Calculated properties

| crystal | space group | system | theory | mean binding energy of Cs in the voids [eV per atom] | swelling on filling with Cs [%] | Cs atoms taken up per formula unit | energy above rivals once filled with Cs [meV per atom] |
|---|---|---|---|---|---|---|---|
| Cs3FeO3 | C2/m | element: Cs | r²SCAN+rVV10 | -0.25 | 37.4 | 1 | 52 |